Task: estimate the PBEsol on r2SCAN+rVV10 geometries result for a vacancy on the O sublattice at the 180° ferroelectric domain wall on (100) in polar orthorhombic (Pca2₁) Hf₀.₅Zr₀.₅O₂ (with the tetragonal pattern reversed and the polar layers in register, cations ordered in planes that alternate along c, charge 0, defect at (0.25, 0.75, 0.25) of the non-polar parent's cell, 3-fold O site, one defect per 51 Å² of wall) (remark: not checked against measurements; the two domains differ here, though by symmetry they shouldn't; the wall doesn't stay at some places; the wall slides freely from some places).
Answer: Eb to the domain wall (positive if attractive) 0.277 eV